Formula & Symmetry & System & Functional & Result \\
\hline
ZnSnF₄ & Cmc2₁, #36 & - & HSE06 & theoretical least direct gap 5.53 eV \\
AuInO₂ & P6₃/mmc, #194 & temperature: 300, mass of: O, mass: 26.0 & Boltzmann equation in the hybrid HSE06, with O's mass set to 26 & mean lattice thermal conductivity at 300 K by the Boltzmann equation in HSE06, with one element's mass changed 22.28 W/(m K); lattice thermal conductivity in its best direction at 300 K by the Boltzmann equation in HSE06, with one element's mass changed 33.37 W/(m K); lattice thermal conductivity in its worst direction at 300 K by the Boltzmann equation in HSE06, with one element's mass changed 16.74 W/(m K); ratio of the best direction's lattice thermal conductivity to the worst's at 300 K by the Boltzmann equation in HSE06, with one element's mass changed 1.99; mean lattice thermal conductivity with one isotope of each element at 300 K by the Boltzmann equation in HSE06, with one element's mass changed 22.31 W/(m K); mean width of the phonons, as a share of their frequency, at 300 K by the Boltzmann equation in HSE06, with one element's mass changed 1.12 % \\
NbMoC(111) slab & Fdd2, #43 & - & r²SCAN & surface energy 2.85 J/m2 \\
In4Sb3As & P-43m & - & r2SCAN+rVV10 & shear modulus 23 GPa; Young's modulus 60 GPa \\